gas-phase reaction MoCp2 + Si(OH)2(OSiH3)2 → MoH(OSi(OH)(OSiH3)2)Cp2, second reactant: a molecular model of a geminal silanol; surface modeled: silica; PBE0-D3(BJ)//ωB97X-D3(BJ) (remark: not checked against measurements); Δ_rH(298 K) -120.2 kJ mol⁻¹
reaction Ni(CH2CHCH2)(Cp)* → Ni(CH2CHCH2)* + (Cp)* on Ni-terminated δ-Ni2Si(100) (axes b < a < c) precovered with 13.4 Si per nm², slab area 1.05 × 10⁻¹⁴ cm² per cell; harmonic transition-state theory on RPBE//rev-vdW-DF2 (remark: the surface itself rearranges; DFT didn't follow the whole path; may be too fast, as any rise to the separated fragments isn't counted); log10 of the rate constant of the forward reaction in s⁻¹ at 200 °C 7.2; log10 of the rate constant of the forward reaction in s⁻¹ at 300 °C 8.2; log10 of the rate constant of the forward reaction in s⁻¹ at 400 °C 8.9
Si at the coincidence interface of Cu(001) with TiN(001), one solute atom per 0.83 nm², matched at 13:9 surface cells, rotated by 33.7°, TiN strained by 1.5% and 1.5%; PBEsol (remark: the same calculation in r2SCAN missed its lab check; an idealized interface, with no sites tried inside the TiN); ΔW_sep per solute atom (Rice-Wang), solute on the TiN fracture surface, negative for embrittlement 1.46 eV
reactant complex of the oxygen-transfer reaction Ru(CO)3 + N2O → RuO(CO)3 + N2 in the gas phase, total electron spin 0; ωB97X-D3(BJ); scissile N–O bond distance 1.17 Å; MBO of the N–O bond that breaks in the reaction 1.88; Ru–O distance (bond formed in the reaction) 4.40 Å; Ru-O Mayer bond order (bond formed by the reaction) 0.00
SiO2 on Si3N4, Si atom (bonded to 4 O at 1.66 to 1.79 Å and 1 N at 1.71 Å; bonded to the added O; 0.2 Å into the amorphous SiO2 from the interface) at interstitial O (charge -2; 0.8 Å into the amorphous SiO2 from the interface) in a stack; r2SCAN ΔSCF on HSE06 geometries (remark: atoms' shifts narrowly missed their lab check; one small model of the interface; atoms move off their sites; the frozen core made Si's shifts 12% too large in test molecules; includes this model's interface dipole); Si 2p core-level shift with respect to the mean binding energy in the interior of a-Si3N4 without the defect -1.32 eV
Os2Al3 [I4/mmm], suspended (001)-oriented film, 2.12 nm in thickness,, atomic layers: 15, termination: Al on Os (both faces), unrelaxed first interlayer spacing: 1.26 Å, temperature: 300 K, current direction: [110]; r2SCAN (remark: not checked against measurements); ballistic conductance per unit width 14.2 G₀/nm; specific ballistic conductance G_b/A 0.518 ×10¹⁵ S/m²; specific ballistic conductance (G/A) divided by its bulk value 0.928; conductivity ratio σ/σ_bulk assuming equal, constant relaxation times 1.03
2H-tungsten disulfide [P6_3/mmc], C on the S site complexed with the W vacancy, 2H, exp. lattice, Q = -2, C1 point symmetry; HSE06; average distance between the defect C atom and 2 neighboring S atoms 1.781 Å
SiH3Cl* → SiH3* + Cl* step on Si-terminated t-MoSi2(112) at a N(CH3)2 precoverage of 4.0 nm⁻², slab area 1.24 × 10⁻¹⁴ cm² per cell; optB88-vdW//rev-vdW-DF2 (remark: the same calculation in rev-vdW-DF2 missed its lab check on clean surfaces' barriers; an adsorbed state may be short-lived; the barrier may be too low, as DFT didn't follow the whole path); reverse activation barrier from the separately adsorbed products 2.02 eV
tungsten [Im-3m], adsorbed Cl* on the (110) facet, unreconstructed vicinal (5 4 -1) surface, steps along [1-11], terrace width 11.6 Å, one Cl per 8.2 Å of step length, Cl at a step site, bound to 2 step-edge W; RPBE on rescaled PBEsol geometries (remark: not checked against measurements); ΔE vs. lowest-energy terrace site -0.71 eV
gaseous Fe(CO)3(NMe3), name: tricarbonyl(trimethylamine)iron; G0W0@ωB97X-D3(BJ)//ωB97X-D3(BJ) (remark: not checked against measurements); binding energy of occupied level 1, counted from the highest, with levels of like energy grouped 6.6 eV; binding energy of occupied level 2, counted from the highest, with levels of like energy grouped 6.9 eV; binding energy of occupied level 3, counted from the highest, with levels of like energy grouped 7.4 eV; binding energy of occupied level 4, counted from the highest, with levels of like energy grouped 7.8 eV; binding energy of occupied level 5, counted from the highest, with levels of like energy grouped 8.3 eV; binding energy of occupied level 6, counted from the highest, with levels of like energy grouped 11.1 eV
Si on Se's site in free-standing monolayer 1T-ZrSe2; r2SCAN+rVV10 (remark: depends on the cell's size; a carrier spreads over the cell; one charge is never the lowest in HSE06 (negative U); such values missed their lab check); acceptor ionization energy (0/−) 0.79 eV; transition level ε(0/−) measured down from the CBM 0.05 eV; ε(0/-1) − E_vac -5.20 eV
amorphous multicomponent oxide with In, Ga and Zn cations in a mole ratio of 10:1:1, O atom (bonded to 4 In; 3.31 Å from the defect) at interstitial H (charge -1; as a hydroxyl; nearest metals In at 2.4 Å, In at 2.5 Å, In at 2.7 Å, In at 2.9 Å and Ga at 3.2 Å); HSE06 on r2SCAN geometries (remark: such values missed their lab check; a learned potential made the glass; it may ionize in a larger cell; metals trap two of the electrons, and in HSE06 such forms are almost never as stable as charge +1; includes a lasting rearrangement of the glass); NQCC C_Q for ¹⁷O 4.28 MHz
clean, dimerized Si0.5Ge0.5(100) with p(2x2) dimer buckling, O atom (bonded to H and O, and to Si of the surface) of intact adsorbed H2O2, θ = 0.82 nm⁻²; HSE06 ΔSCF on r2SCAN+rVV10 geometries (remark: one random arrangement of the alloy; at best metastable, as a reacted form is lower; less sure, as electrons probably drifted into a level that the hole pulls down); O 1s binding energy (referenced to the vacuum level of the adsorbate-free surface, calibrated to one measured line) 539.64 eV
gaseous Ni(NH3), name: amminenickel; binary-encounter-Bethe (BEB) theory on G0W0 levels//ωB97X-D3(BJ) (remark: not checked against measurements; a ground state's spin is unsure; spin-contaminated); maximum of the total ionization cross section σ_ion(E) for electron collisions 9.76 Å²; electron ionization (EI) cross-section peak energy 78 eV
one Al adatom at the A step of Ag(111), the step with a square microfacet; PBEsol (remark: the adatom is metastable, as it's lower once it enters or rearranges the surface); E(step foot) − E(terrace) -0.782 eV
surface step Ru(chd)* → Ru(cyclo[CH2CHCHCHCHCH])* + H* on the Ru(10-15) surface, chd: 1,3-cyclohexadiene; harmonic transition-state theory on r2SCAN+rVV10//rev-vdW-DF2 (remark: the same calculation in rev-vdW-DF2 missed its lab check on barriers; an adsorbate's ring lies on the surface, and has nearly left its metal); log10 of the reverse rate constant in s⁻¹ at 300 °C, per site at unit coverages 5.9
interstitial O close to the interface of Al2O3 on the Ga-terminated (001) surface of GaAs, 0.7 Å into the GaAs from interface 2, the lower cation-terminated (001) face of GaAs against Al2O3, bonded to 4 Al at charge 0, bonded to 2 Al at charge -2, Fermi level at the VBM of GaAs, against O2 molecules; r2SCAN (remark: one site in one model; its depth differs with its charge; not checked against measurements); formation energy of the -2 charge state -0.81 eV
InSb (110) surface, otherwise clean, reaction PH3(g) + Cl* → PH2* + HCl(g) (exchange with a surface group; the molecule's H atom bonds to the surface group's Cl atom, and the rest of the molecule stays on the surface) at a surface In atom, neighbouring Sb capped by H, 1.80 nm² simulation cell; HSE06-D3(BJ)//r2SCAN+rVV10 (remark: not checked against measurements); binding energy before reaction (negative if bound) -0.98 eV; reaction energy ΔE, separated reactants → separated products 0.89 eV; E_rxn at the most stable site found (separated products vs. separated reactants) 0.65 eV; E_rxn with the gaseous product still adsorbed, relative to the separated reactants 0.30 eV; desorption energy of the gaseous product 0.59 eV
short-circuited TiN(111)/Hf0.5Zr0.5O2(001)/TiN(111) capacitor with a polar Pca2_1 film and Ti-terminated electrodes, film 8 cation planes thick, ordered alloy, rock-salt TiN strained in-plane to the film, abrupt one-domain model, polarization measured against cubic fluorite, Nb-for-metal substitution in the electrode's first plane at the top interface, polarization away from the top interface; RPBE on r2SCAN+rVV10 geometries (remark: not checked against measurements; the film became distorted at an interface); electric field across the film thickness (negative when opposing the polarisation) -3.1 MV/cm
the gas-phase protolysis MoO2(acac)2 + HCOOH → MoO2(HCOO)(acac) + Hacac, Hacac: acetylacetone (enol), acac: acetylacetonate; ωB97X-D3(BJ); ΔS‡ (298 K, 1 bar, singlet path, vs. separated reactants) -176.9 J/(mol K); ZPE correction to the singlet barrier height measured from the isolated reactants -6.8 kJ mol⁻¹
OsAl [Pm-3m], He interstitial defect, ground-state configuration, He adjacent to 2 Os and 4 Al; r2SCAN; d_min(He-Os) 1.94 Å; d_min(He-Al) 2.26 Å; distance between the He atom and the closest Os site of the perfect lattice 1.50 Å
AgSbP2S6 (monolayer, CuInP2S6-type), with the ferroelectric distortion removed, cell fully relaxed; LDA (remark: not checked against measurements); energy difference ΔE vs. the polar structure 13.43 meV per 10-atom cell
substrate-free Hf0.5Zr0.5O2 film 2 cation layers thick, cut parallel to the (001) plane of the antipolar Pbca crystal, indices in the a, b, c = 10.0, 5.2, 5.1 Å setting, Hf/Zr alternating plane by plane, adsorbate-free; r2SCAN+rVV10 (remark: not checked against measurements; the film left that phase as it relaxed, and what it became depends on the search); mean Bader charge of the cations in cation layer 1, counted inward from the surface and averaged over the two faces 2.58 e
cobalt [P6_3/mmc], ledge along [1-210] characteristic of vicinal planes tilted towards (10-10) from the (10-11) face, (20-21) vicinal slab, no reconstruction, step height 1 layer, terrace width 8.0 Å, short first interlayer spacing on the terrace, lowest-energy step-edge termination (PBEsol), minimum coordination number 8 at Co; PBEsol; E_step(unrelaxed) − E_step(relaxed) per step period 23 meV; total coordination deficit per step period relative to the terraces (r_cut = 2.92 Å) 0.56; step-edge repeat length 2.45 Å; step height 1.87 Å